Calculated properties

- rock-salt VC (Fm-3m): SevenNet-0 (machine-learned potential) C11 376.4 GPa, C12 245.3 GPa, C44 -18.30 GPa
- NaBaIn3P4 (P-43m): MACE-MPA-0+D3(BJ) (machine-learned potential) C11 54.51 GPa, C12 40.45 GPa, C44 -5.87 GPa
- BiGaS3 (R3c): PET-OMAD-S (machine-learned potential) (remark: doubtful: the cell is unstable against strain in DFT) C11 92.57 GPa, C12 72.79 GPa, C13 31.65 GPa, C33 82.70 GPa, C44 -0.41 GPa
- Na2SrSnS4 (I-42m): PET-MAD-S 1.6 (machine-learned potential) C11 64.89 GPa, C12 10.74 GPa, C13 18.09 GPa, C33 53.88 GPa, C44 7.85 GPa